Calculated properties

Formula & Symmetry & Theory & Result \\
\hline
orthorhombic Hf$_2$TiNi$_2$ & No. 71 & DFT (r2SCAN) & 5d orbital population per Hf atom (occupied states) 3.1; E$_F$-referenced center of mass of the occupied Hf 5d partial DOS -2.03 eV; 3d orbital population per Ti atom (occupied states) 3.0; E$_F$-referenced center of mass of the occupied Ti 3d partial DOS -1.84 eV; 3d orbital population per Ni atom (occupied states) 8.8; E$_F$-referenced center of mass of the occupied Ni 3d partial DOS -2.66 eV \\
orthorhombic YbNi$_5$Si$_3$ & No. 62 & DFT (r2SCAN) & 5d orbital population per Yb atom (occupied states) 2.4; E$_F$-referenced center of mass of the occupied Yb 5d partial DOS -4.08 eV; 4f orbital population per Yb atom (occupied states) 13.6; E$_F$-referenced center of mass of the occupied Yb 4f partial DOS -0.73 eV; 3d orbital population per Ni atom (occupied states) 8.9; E$_F$-referenced center of mass of the occupied Ni 3d partial DOS -2.38 eV \\
YZrSb & P4/nmm & r2SCAN+rVV10 & 4d orbital population per Y atom (occupied states) 2.2; E$_F$-referenced center of mass of the occupied Y 4d partial DOS -2.05 eV; 4d orbital population per Zr atom (occupied states) 3.2; E$_F$-referenced center of mass of the occupied Zr 4d partial DOS -1.55 eV; 5s orbital population per Sb atom (occupied states) 1.4; E$_F$-referenced center of mass of the occupied Sb 5s partial DOS -10.11 eV \\
monoclinic Au$_8$Ga$_2$Ge & No. 12 & DFT (r2SCAN) & 4s orbital population per Ge atom (occupied states) 1.7; E$_F$-referenced center of mass of the occupied Ge 4s partial DOS -8.32 eV; 4p orbital population per Ge atom (occupied states) 2.6; E$_F$-referenced center of mass of the occupied Ge 4p partial DOS -4.32 eV \\
cubic LaPtAuIn & No. 216 & DFT (r2SCAN) & 5d orbital population per La atom (occupied states) 2.3; E$_F$-referenced center of mass of the occupied La 5d partial DOS -3.10 eV; 4f orbital population per La atom (occupied states) 0.2; E$_F$-referenced center of mass of the occupied La 4f partial DOS -2.41 eV; 5d orbital population per Pt atom (occupied states) 9.0; E$_F$-referenced center of mass of the occupied Pt 5d partial DOS -2.75 eV \\
NaAg2MnBr6 & R3 & r2SCAN+U+rVV10 & 4d orbital population per Ag atom (occupied states) 9.8; E$_F$-referenced center of mass of the occupied Ag 4d partial DOS -3.01 eV; 3d orbital population per Mn atom (occupied states) 5.2; E$_F$-referenced center of mass of the occupied Mn 3d partial DOS -3.64 eV; 4p orbital population per Br atom (occupied states) 5.5; E$_F$-referenced center of mass of the occupied Br 4p partial DOS -2.42 eV \\
C7H11N3O3 & P-1 & r2SCAN+rVV10 & 2p orbital population per N atom (occupied states) 3.2; normalized first moment of the occupied N 2p projected density of states about the VBM -6.00 eV \\
orthorhombic C$_9$H$_{12}$N$_4$S$_2$ & No. 43 & r2SCAN+rVV10 & 3p orbital population per S atom (occupied states) 4.5; normalized first moment of the occupied S 3p projected density of states about the VBM -1.87 eV \\
monoclinic Ba$_3$SrCa$_2$S$_6$ & No. 12 & r2SCAN+rVV10 & 5p orbital population per Ba atom (occupied states) 6.0; normalized first moment of the occupied Ba 5p projected density of states about the VBM -11.63 eV; 3p orbital population per S atom (occupied states) 5.5; normalized first moment of the occupied S 3p projected density of states about the VBM -1.04 eV \\
Au4In2Bi & C2/c & DFT (r2SCAN) & 6s orbital population per Bi atom (occupied states) 1.9; E$_F$-referenced center of mass of the occupied Bi 6s partial DOS -10.93 eV; 6p orbital population per Bi atom (occupied states) 3.2; E$_F$-referenced center of mass of the occupied Bi 6p partial DOS -3.33 eV \\
orthorhombic AgPb$_2$PaS$_5$ & No. 36 & r2SCAN+rVV10 & 4d orbital population per Ag atom (occupied states) 9.8; normalized first moment of the occupied Ag 4d projected density of states about the VBM -3.32 eV; 6s orbital population per Pb atom (occupied states) 1.9; normalized first moment of the occupied Pb 6s projected density of states about the VBM -6.94 eV; 6p orbital population per Pb atom (occupied states) 1.5; 6d orbital population per Pa atom (occupied states) 2.8 \\
tetragonal Ag$_9$ZnGa$_2$ & No. 123 & DFT (r2SCAN) & 4d orbital population per Ag atom (occupied states) 9.8; E$_F$-referenced center of mass of the occupied Ag 4d partial DOS -5.10 eV; 3d orbital population per Zn atom (occupied states) 10; E$_F$-referenced center of mass of the occupied Zn 3d partial DOS -7.72 eV; 4s orbital population per Ga atom (occupied states) 1.5; E$_F$-referenced center of mass of the occupied Ga 4s partial DOS -6.39 eV \\